Calculated properties

When the etch step (*Ge)2(*GeH)Ge• + FNO(g) → (*Ge)2(*GeH)GeF + NO(g) (the dangling bond taking F from FNO) on Ge(100)-(2×1), with one H on each dimer atom (1.28 nm² cell) is calculated with r2SCAN+rVV10, the zero-point energy correction to the reaction energy from separated reactants to separated products is -0.02 eV.

When one impact of a neutral 25 eV Ar atom on clean (110) surface of molybdenum (incident along the normal, aimed at a point 0.1 Å from the highest Mo atom, on a line that passes 0.10 Å from Mo at the top and 1.47 Å from Mo 2.1 Å below the top, slab at 0 K, depths below the host's highest atom, negative above it) is calculated with r2SCAN molecular dynamics (remark: one trajectory, not a mean), the E_kin of the projectile at 41.7 fs is 5.70 eV, the E_kin of the projectile at 53.7 fs is 6.43 eV, the E_kin of the projectile at 65.3 fs is 6.58 eV and the E_kin of the projectile at 76.8 fs is 6.60 eV.

When one C atom on free-standing graphene with a divacancy whose 4 rim atoms are replaced by N and O in turn is calculated with r2SCAN+rVV10 (remark: r2SCAN+rVV10 missed the one such barrier measured; only between two bound sites, not for getting free; assumes that the spin changes freely; leaving the opening costs more; changing places with one of the sheet's atoms may be far easier), the permeation barrier across the sheet relative to the landing site is 1.10 eV.

When one substitutional magnesium atom on the molybdenum sublattice 2.4 Å below the hexagonal MoSi2(10-11) surface terminated by silicon is calculated with rev-vdW-DF2 (remark: metastable, as a structure with a displaced host atom lies lower), the perpendicular height of magnesium measured from the outermost atoms of the clean surface is -2.27 Å, the off-centre displacement of the magnesium atom is 0.12 Å, the minimum Mg–Si interatomic distance is 2.62 Å, the minimum Mg–Mo interatomic distance is 3.10 Å, the Mg Bader charge is 1.53 e and the Δr_max (host atoms) is 0.35 Å.